Calculated properties

the gas-phase reaction Al(CH3CH(CH2)CH3)F2 → Al(CH3)F2 + CH3CHCH2 by ωB97M-V//PBE0-D3(BJ) (remark: this method missed its lab check on main-group barriers) -> ΔH‡_298 (single step) 154.6 kJ mol⁻¹
gas-phase reaction HCl + Si(NH2)(OSiH3)3 → NH3 + SiCl(OSiH3)3, second reactant: a molecular model of an amino group on oxide; surface modeled: silicon oxynitride by PBE0-D3(BJ)//ωB97X-D3(BJ) (remark: not checked against measurements) -> activation enthalpy at 298 K relative to the separated reactants on the singlet surface -3.3 kJ mol⁻¹
the gas-phase protolysis NiCp2 + N2H4 → Ni(NH2NH)Cp + CpH by r2SCAN-D4//ωB97X-D3(BJ) (remark: the same calculation in ωB97M-V missed its lab check on activation energies) -> ΔH‡ (298 K, triplet path, vs. separated reactants) 112.7 kJ mol⁻¹
the gas-phase reaction Mo(cyclo[CH2CHCHCHCHCHCH])(CO)2 + Si(NH2)4 → MoH(cyclo[CH2CHCHCHCHCHCH])(NHSi(NH2)3)(CO)2, second reactant: a molecular model of an amino group; surface modeled: silicon nitride by r2SCAN-D4//ωB97X-D3(BJ) (remark: not checked against measurements) -> activation enthalpy at 298 K relative to the separated reactants on the singlet surface 4.3 kJ mol⁻¹